Calculated properties

compound  system  theory  remark  result
indium phosphide (InP)  scandium substituting for indium  r2SCAN+rVV10 with HSE06 band edges  -  only stable charge state 0.00 e
O-vacancy defect in a-InGaZnO$_{4}$ cooled at 270 K ps⁻¹  S5 (168-atom structural model)  r2SCAN + transition-state theory  a learned potential made the glass; not checked against measurements; corrected for the glass's own relaxation; a lower path may be missing  defect diffusivity at 100 °C in charge state +2, as log10(D in cm²/s) -15.2; defect diffusivity at 200 °C in charge state +2, as log10(D in cm²/s) -12.6; defect diffusivity at 300 °C in charge state +2, as log10(D in cm²/s) -11.0; defect diffusivity at 400 °C in charge state +2, as log10(D in cm²/s) -9.8
the gas-phase dissociation AlMe(NMe2) → Al(NMe2) + CH3  -  B2GP-PLYP-D3(BJ)//ωB97X-D3(BJ)  not checked against measurements  dissociation energy at 0 K 1.63 eV
clean tungsten (110) surface  reaction [CH3S]* + MoCl5 → Cl* + [CH3S]MoCl4* at a full inhibitor layer of methanethiol (bound by MeSH → CH3S* + ½ H2; 8.1 per nm²), 1.48 nm² supercell  r2SCAN+rVV10  not checked against measurements; a lower path may exist; from a constrained structure, not a true saddle; the adsorbed precursor is ionized, so this holds only at about one per cell  transition-state energy relative to the adsorbed state 2.38 eV